Calculated properties

DFT (r2SCAN) predicts that the Ia-3 phase of In2O3 in which tantalum substitutes for 6.25% of the indium atoms (1.9×10²¹ dopants per cm³) (charge-neutral periodic doping, site bonded to 6 oxygen atoms, cell fixed to the undoped r2SCAN lattice, dopant site symmetry 2, no spin-orbit interaction) (remark: not checked against measurements; another form is close in energy, and other methods may prefer it; its carriers just fill a band of the ordered array, and might be free in a random alloy) has a shift of the valence band edge on doping (aligned at the host's cores) of -0.184 eV, a spectral weight kept by the valence band edge of 84 %, a share of the valence band edge on Ta of 0.2 %, a shift of the conduction band edge on doping (aligned at the host's cores) of -0.014 eV, a spectral weight kept by the conduction band edge of 98 % and a share of the conduction band edge on Ta of 1.4 %.
DFT (r2SCAN) predicts that heavily indium-doped germanium (Fd-3m, 3.12% of sites substituted, 1.4×10²¹ cm⁻³) (periodic neutral impurities, r2SCAN lattice of the undoped host, spin-orbit coupling neglected, conduction band minimum taken at the L point) (remark: not checked against measurements) has a shift of the valence band edge on doping (aligned at the host's cores) of 0.213 eV, a spectral weight kept by the valence band edge of 92 %, a share of the valence band edge on In of 5.7 %, a shift of the conduction band edge on doping (aligned at the host's cores) of 0.115 eV, a spectral weight kept by the conduction band edge of 91 % and a share of the conduction band edge on In of 1.6 %.
DFT (r2SCAN) predicts that InAs:C (F-43m, N_C = 2.8×10²⁰ cm⁻³, 1.56% of In sites) (periodic dopant array, charge state q = 0, cell fixed to the undoped r2SCAN+rVV10 lattice, no SOC) (remark: not checked against measurements; its carriers are neither clearly free nor bound) has a shift of the valence band edge on doping (aligned at the host's cores) of -0.012 eV, a spectral weight kept by the valence band edge of 97 % and a share of the valence band edge on C of 0.1 %.
DFT (r2SCAN) predicts that the Ia-3 phase of In2O3 in which silicon substitutes for 6.25% of the indium atoms (1.9×10²¹ dopants per cm³) (charge-neutral periodic doping, site bonded to 6 oxygen atoms, cell fixed to the undoped r2SCAN lattice, dopant site symmetry -3, no spin-orbit interaction) (remark: not checked against measurements; another form is close in energy, and other methods may prefer it) has a shift of the valence band edge on doping (aligned at the host's cores) of 0.005 eV, a spectral weight kept by the valence band edge of 77 %, a share of the valence band edge on Si of 0.1 %, a shift of the conduction band edge on doping (aligned at the host's cores) of -0.121 eV, a spectral weight kept by the conduction band edge of 97 % and a share of the conduction band edge on Si of 1.9 %.
DFT (r2SCAN) predicts that heavily aluminum-doped silicon (Fd-3m, 3.12% of sites substituted, 1.5×10²¹ cm⁻³) (periodic dopants in the neutral charge state, lattice vectors of the r2SCAN-relaxed undoped host, spin-orbit effects omitted) (remark: not checked against measurements) has a shift of the valence band edge on doping (aligned at the host's cores) of 0.200 eV, a spectral weight kept by the valence band edge of 92 %, a share of the valence band edge on Al of 5.0 %, a shift of the conduction band edge on doping (aligned at the host's cores) of 0.102 eV, a spectral weight kept by the conduction band edge of 98 % and a share of the conduction band edge on Al of 2.1 %.
LAK on r²SCAN geometries predicts that heavily doped Ge (Fd-3m) with Sb substituting for 1.56% of the host atoms (6.8×10²⁰ cm⁻³) (periodic neutral impurities, r2SCAN lattice of the undoped host, spin-orbit coupling neglected, conduction band minimum taken at the L point) (remark: not checked against measurements) has a shift of the valence band edge on doping (aligned at the host's cores) of -0.051 eV, a spectral weight kept by the valence band edge of 100 %, a share of the valence band edge on Sb of 2.2 %, a shift of the conduction band edge on doping (aligned at the host's cores) of -0.059 eV, a spectral weight kept by the conduction band edge of 99 % and a share of the conduction band edge on Sb of 2.8 %.
DFT (r2SCAN) predicts that tungsten-doped SnO2 (P42/mnm) with [W_Sn] = 8.6×10²⁰ cm⁻³ (3.12% of that sublattice) (periodic dopants in the neutral charge state, lattice vectors of the r2SCAN-relaxed undoped host, spin-orbit effects omitted) (remark: not checked against measurements) has a shift of the valence band edge on doping (aligned at the host's cores) of -0.036 eV, a spectral weight kept by the valence band edge of 98 %, a share of the valence band edge on W of 0.0 %, a spin splitting of the valence band edge (minority minus majority) of -0.001 eV, a shift of the conduction band edge on doping (aligned at the host's cores) of 0.057 eV and a spectral weight kept by the conduction band edge of 90 %.
DFT (r2SCAN) gives 4H-SiC (P63mc) with Te on 6.25% of the Si sites (3.0×10²¹ cm⁻³) (periodic array of neutral dopants, site beside 4 C (quasi-cubic), at the undoped r2SCAN lattice, site symmetry m, no spin-orbit coupling) (remark: not checked against measurements; its carriers are neither clearly free nor bound) a shift of the valence band edge on doping (aligned at the host's cores) of -0.134 eV, a spectral weight kept by the valence band edge of 91 % and a share of the valence band edge on Te of 2.3 %.
DFT (r2SCAN) gives Si3Ge (P-4m2) with N on 12.5% of the Ge sites (1.5×10²¹ cm⁻³) (ordered alloy, periodic array of neutral dopants, at the undoped r2SCAN lattice, site symmetry m, no spin-orbit coupling) (remark: not checked against measurements; another form is close in energy, and other methods may prefer it) a shift of the valence band edge on doping (aligned at the host's cores) of -0.101 eV, a spectral weight kept by the valence band edge of 75 %, a share of the valence band edge on N of 3.6 % and a spin splitting of the valence band edge (minority minus majority) of -0.019 eV.
HSE06 on r²SCAN geometries gives Sn-substituted In2O3 (Ia-3, 3.12% of In atoms replaced, dopant density 9.5×10²⁰ cm⁻³) (charge-neutral periodic doping, site bonded to 6 oxygen atoms, cell fixed to the undoped r2SCAN lattice, dopant site symmetry -3, no spin-orbit interaction) (remark: not checked against measurements; another form is close in energy, and other methods may prefer it) a shift of the valence band edge on doping (aligned at the host's cores) of -0.041 eV, a spectral weight kept by the valence band edge of 97 %, a share of the valence band edge on Sn of 0.1 %, a shift of the conduction band edge on doping (aligned at the host's cores) of -0.183 eV, a spectral weight kept by the conduction band edge of 99 % and a share of the conduction band edge on Sn of 2.8 %.
TASK on r²SCAN geometries predicts that heavily Be-doped GaN (P6₃mc) at a doping level of 6.1×10²⁰ cm⁻³ (1.39% of Ga replaced) (periodic dopants in the neutral charge state, lattice vectors of the r2SCAN-relaxed undoped host, spin-orbit effects omitted) (remark: not checked against measurements) has a shift of the valence band edge on doping (aligned at the host's cores) of 0.053 eV, a spectral weight kept by the valence band edge of 93 %, a share of the valence band edge on Be of 0.3 %, a shift of the conduction band edge on doping (aligned at the host's cores) of 0.042 eV, a spectral weight kept by the conduction band edge of 100 % and a share of the conduction band edge on Be of 0.2 %.
HSE06 on r²SCAN geometries gives InAs:Te (F-43m, N_Te = 6.6×10²⁰ cm⁻³, 3.7% of As sites) (periodic dopant array, charge state q = 0, cell fixed to the undoped r2SCAN+rVV10 lattice, no SOC) (remark: not checked against measurements) a shift of the valence band edge on doping (aligned at the host's cores) of -0.062 eV, a spectral weight kept by the valence band edge of 99 %, a share of the valence band edge on Te of 2.8 %, a shift of the conduction band edge on doping (aligned at the host's cores) of -0.050 eV, a spectral weight kept by the conduction band edge of 99 % and a share of the conduction band edge on Te of 1.1 %.
DFT (r2SCAN) gives Si3Ge:C (P-4m2, 12.5% of Ge sites, [C] = 1.5×10²¹ cm⁻³) (ordered alloy supercell, periodic charge-neutral doping, pristine r2SCAN lattice constants, SOC not included) (remark: not checked against measurements) a shift of the valence band edge on doping (aligned at the host's cores) of -0.029 eV, a spectral weight kept by the valence band edge of 91 %, a share of the valence band edge on C of 2.5 %, a shift of the conduction band edge on doping (aligned at the host's cores) of -0.023 eV, a spectral weight kept by the conduction band edge of 90 % and a share of the conduction band edge on C of 5.1 %.
LAK on r²SCAN geometries predicts that SnO2:As (P42/mnm, 6.25% of the Sn sublattice, [As] = 1.7×10²¹ cm⁻³) (periodic dopants in the neutral charge state, lattice vectors of the r2SCAN-relaxed undoped host, spin-orbit effects omitted) (remark: not checked against measurements) has a shift of the valence band edge on doping (aligned at the host's cores) of 0.013 eV, a spectral weight kept by the valence band edge of 99 %, a share of the valence band edge on As of 0.0 %, a shift of the conduction band edge on doping (aligned at the host's cores) of -0.524 eV, a spectral weight kept by the conduction band edge of 86 % and a share of the conduction band edge on As of 10 %.
HSE06 on r²SCAN geometries predicts that InGaZnO4:Ca (R3m, 11.1% substitution on the Zn site, [Ca] = 1.4×10²¹ cm⁻³) (Ga and Zn ordered into separate layers, periodic impurities in the neutral charge state, lattice vectors from r2SCAN before doping, SOC off) (remark: not checked against measurements) has a shift of the valence band edge on doping (aligned at the host's cores) of -0.082 eV, a spectral weight kept by the valence band edge of 88 %, a share of the valence band edge on Ca of 0.6 %, a shift of the conduction band edge on doping (aligned at the host's cores) of 0.070 eV, a spectral weight kept by the conduction band edge of 97 % and a share of the conduction band edge on Ca of 0.4 %.
LAK on r²SCAN geometries predicts that SiGe:Sb (F-43m, N_Sb = 8.7×10²⁰ cm⁻³, 3.7% of Si sites) (ordered alloy supercell, periodic charge-neutral doping, pristine r2SCAN lattice constants, SOC not included) (remark: not checked against measurements) has a shift of the valence band edge on doping (aligned at the host's cores) of -0.044 eV, a spectral weight kept by the valence band edge of 99 %, a share of the valence band edge on Sb of 3.5 %, a shift of the conduction band edge on doping (aligned at the host's cores) of -0.063 eV, a spectral weight kept by the conduction band edge of 98 % and a share of the conduction band edge on Sb of 4.6 %.
DFT (r2SCAN) gives 4H-SiC:B (P63mc, [B] = 1.0×10²¹ cm⁻³, 2.08% of Si sites) (charge-neutral periodic doping, hexagonal site bonded to 4 carbon atoms, cell fixed to the undoped r2SCAN lattice, dopant site symmetry 3m, no spin-orbit interaction) (remark: not checked against measurements; another form is close in energy, and other methods may prefer it) a shift of the valence band edge on doping (aligned at the host's cores) of 0.113 eV, a spectral weight kept by the valence band edge of 96 %, a share of the valence band edge on B of 1.1 %, a shift of the conduction band edge on doping (aligned at the host's cores) of 0.087 eV, a spectral weight kept by the conduction band edge of 99 % and a share of the conduction band edge on B of 0.1 %.
TASK on r²SCAN geometries predicts that Si3Ge (P-4m2 phase) in which phosphorus substitutes for 3.12% of the germanium (3.8×10²⁰ P atoms per cubic centimeter) (ordered alloy supercell, periodic charge-neutral doping, pristine r2SCAN lattice constants, SOC not included) (remark: not checked against measurements) has a shift of the valence band edge on doping (aligned at the host's cores) of -0.030 eV, a spectral weight kept by the valence band edge of 99 %, a share of the valence band edge on P of 0.5 %, a shift of the conduction band edge on doping (aligned at the host's cores) of -0.077 eV, a spectral weight kept by the conduction band edge of 96 % and a share of the conduction band edge on P of 3.8 %.
TASK on r²SCAN geometries gives InP:Be (F-43m, N_Be = 7.3×10²⁰ cm⁻³, 3.7% of In sites) (periodic dopant array, charge state q = 0, cell fixed to the undoped r2SCAN+rVV10 lattice, no SOC) (remark: not checked against measurements) a shift of the valence band edge on doping (aligned at the host's cores) of 0.043 eV, a spectral weight kept by the valence band edge of 98 %, a share of the valence band edge on Be of 0.3 %, a shift of the conduction band edge on doping (aligned at the host's cores) of 0.051 eV, a spectral weight kept by the conduction band edge of 99 % and a share of the conduction band edge on Be of 0.7 %.
HSE06 on r²SCAN geometries gives As-doped 3C-SiC (F-43m) with 3.12% of the C sites substituted (1.5×10²¹ cm⁻³) (periodic dopants in the neutral charge state, lattice vectors of the r2SCAN-relaxed undoped host, spin-orbit effects omitted) (remark: not checked against measurements) a shift of the valence band edge on doping (aligned at the host's cores) of 0.061 eV, a spectral weight kept by the valence band edge of 90 %, a share of the valence band edge on As of 7.8 %, a shift of the conduction band edge on doping (aligned at the host's cores) of -0.145 eV, a spectral weight kept by the conduction band edge of 99 % and a share of the conduction band edge on As of 2.4 %.
DFT (r2SCAN) gives GaAs:Bi (F-43m, N_Bi = 3.4×10²⁰ cm⁻³, 1.56% of As sites) (periodic dopants in the neutral charge state, lattice vectors of the r2SCAN-relaxed undoped host, spin-orbit effects omitted) (remark: not checked against measurements) a shift of the valence band edge on doping (aligned at the host's cores) of 0.048 eV, a spectral weight kept by the valence band edge of 95 %, a share of the valence band edge on Bi of 4.5 %, a shift of the conduction band edge on doping (aligned at the host's cores) of 0.009 eV, a spectral weight kept by the conduction band edge of 98 % and a share of the conduction band edge on Bi of 0.4 %.
DFT (r2SCAN) predicts that Si3Ge:Sb (P-4m2, [Sb] = 2.5×10²⁰ cm⁻³, 0.694% of Si sites) (ordered alloy, periodic array of neutral dopants, site beside 2 Si and 2 Ge, at the undoped r2SCAN lattice, site symmetry mm2, no spin-orbit coupling) (remark: not checked against measurements; another form is close in energy, and other methods may prefer it) has a shift of the valence band edge on doping (aligned at the host's cores) of -0.013 eV, a spectral weight kept by the valence band edge of 99 %, a share of the valence band edge on Sb of 0.7 %, a shift of the conduction band edge on doping (aligned at the host's cores) of -0.026 eV, a spectral weight kept by the conduction band edge of 100 % and a share of the conduction band edge on Sb of 1.4 %.
TASK on r²SCAN geometries gives InGaZnO4 (R3m) with F on 6.25% of the O sites (3.1×10²¹ cm⁻³) (crystal with Ga and Zn in separate layers, periodic array of neutral dopants, site beside 1 Ga and 3 Zn, at the undoped r2SCAN lattice, site symmetry 3m, no spin-orbit coupling) (remark: not checked against measurements; another form is close in energy, and other methods may prefer it) a shift of the valence band edge on doping (aligned at the host's cores) of -0.298 eV, a spectral weight kept by the valence band edge of 72 %, a share of the valence band edge on F of 0.8 %, a shift of the conduction band edge on doping (aligned at the host's cores) of -0.263 eV, a spectral weight kept by the conduction band edge of 98 % and a share of the conduction band edge on F of 0.9 %.
TASK on r²SCAN geometries predicts that InAs (F-43m) with Sn on 1.56% of the In sites (2.8×10²⁰ cm⁻³) (periodic array of neutral dopants, at the undoped r2SCAN+rVV10 lattice, no spin-orbit coupling) (remark: not checked against measurements) has a shift of the valence band edge on doping (aligned at the host's cores) of -0.021 eV, a spectral weight kept by the valence band edge of 99 %, a share of the valence band edge on Sn of 0.2 %, a shift of the conduction band edge on doping (aligned at the host's cores) of -0.070 eV, a spectral weight kept by the conduction band edge of 97 % and a share of the conduction band edge on Sn of 2.1 %.